Computed values

WSeS (tungsten sulfoselenide) [C2/m], neutral Seᵢ, 24-atom cell, chemical potentials of the pure elements by rev-vdW-DF2 (remark: doubtful: it includes the strain energy of another functional's geometry) → formation energy E_f 3.41 eV
Ge3Si5 [R3m] by HSEsol → computed width of the largest electronic gap close to EF 0.872 eV, computed E_LUMO − E_HOMO 0.872 eV
(100) CsF₄H₂K surface [I422], 11.9-Å-thick slab by HSE06@PBE (remark: doubtful: the cells may differ in a second way, such as a distortion that only some of them made, so their differences needn't come from the stated change) → computed bandgap 8.44 eV
B₄ThTi [Cmmm], neutral v_B (site 1 of 3), periodic cell with 24 atoms by r²SCAN → mean outward displacement of first-shell atoms from the defect site 0.213 angstrom, greatest distance moved by any host atom 0.258 angstrom
CoNiPd₂ [P-6m2] by GGA-PBE → magnetization M 0.82 Bohr magnetons per atom
HfMoN₂ [P-6m2] by GGA-PBEsol → cell volume per atom 10.7 Å³ per atom
(10-10) AuMg₅ surface [R32], 6.2-Å-thick slab by DFT-LDA (remark: doubtful: it includes the strain energy of another functional's geometry) → specific surface energy 0.94 J/m^2
(100) antiferrodistortive strontium titanate surface, 8.2-Å-thick slab by GGA-PBE → E_vac − E_CBM 3.64 eV; vs experiment: SrTiO3 (Pm-3m): electron affinity 3.9 eV
Al₈C₄O₃S [R3m] by r²SCAN (remark: doubtful: it includes the strain energy of another functional's geometry) → ΔH_mix relative to Al₂CO (R3m) and Al₂CS (R3m) 49.57 meV/atom
GaIn₃S₄, atomically thin sheet by GGA-PBEsol (remark: doubtful) → ionization potential (IP) 6.24 eV
In2GaAlSb4 [P-4m2] by SCAN → computed E_LUMO − E_HOMO 0.116 eV
Li₂CrO₄ (lithium chromate) [Cmcm], neutral v_O (2-fold site), periodic cell with 28 atoms by r²SCAN+rVV10 → computed width of the largest electronic gap close to EF 1.753 eV, computed E_LUMO − E_HOMO 0.197 eV